alpha-quartz SiO2, substitutional tellurium on the oxygen site (TeO), charge state 0 by r2SCAN meta-GGA → Bader charge of Si (mean over 2 atoms 2.4 Å from the defect's centre) 2.92 e, Bader charge of O (one atom 3.0 Å from the defect's centre) -1.63 e, Bader charge of O (mean over 2 atoms 3.1 Å from the defect's centre) -1.63 e, Bader charge of O (mean over 3 atoms 3.2 Å from the defect's centre) -1.62 e, Bader charge of O (mean over 3 atoms 3.3 Å from the defect's centre) -1.62 e, Bader charge of Si (one atom 3.3 Å from the defect's centre) 3.23 e